Calculations on tetratitanium heptaoxide in P1, no. 1 (gap: own, wavelength: 589, thickness: 30) with r²SCAN+U with independent particles and r²SCAN+U's gap, at long wavelengths yield a n(0) (IPA) of 2.99 and a long-wavelength birefringence in the independent-particle approximation of 0.743.
Calculations on Ag3Sn3Ge2As6 in I-43m with HSEsol yield a computed minimum direct band gap of 1.27 eV, a computed band-gap energy (incl. SOC) of 1.24 eV, a calculated density of 6.39 g/cm^3 and an E_hull (compound itself excluded from the hull) of 33 meV/atom.
With DFT (r2SCAN), we obtain for oxovanadium(V) phosphate in Imm2, no. 44 an E_f of -2.42 eV per atom. In the lab, VO(PO4) (phase not stated) shows a formation enthalpy of -1658.5 kJ/mol (298 K).
Calculations on GePH in R3m with HSE06+D3 yield an ω_max(Γ) in HSE06 without LO-TO splitting of 2110 cm-1, a fraction of the total IR intensity in the strongest line (HSE06) of 54 %, a maximum IR mode intensity calculated with HSE06 of 631 km/mol per formula unit, a total IR intensity per unit volume (HSE06) of 22.55 km/mol per Å³ and a strongest IR-active phonon frequency from the HSE06 hybrid functional of 578 cm-1.
With DFT (r2SCAN), we obtain for cesium tetrabromogallate in Pna21, no. 33 a net magnetization of 0.00 μB/atom.
Calculations on SrCu10O6 in Pnna, no. 52 (temperature: 300) with r²SCAN+U yield a κph ∥ c (300 K, BTE, r2SCAN with Hubbard U) of 1.12 W m-1 K-1.
Calculations on rhombohedral bismuth iron oxide with r²SCAN+U yield a lowest optical phonon frequency at Γ of 80 cm-1.
With DFT (r2SCAN), we obtain for Mg2Ta2V2O9 in P-3c1, no. 165 a highest magnetic moment on any atom of 2.09 μ_B and an E(lowest non-FM order) − E(FM) of -215 meV per magnetic atom.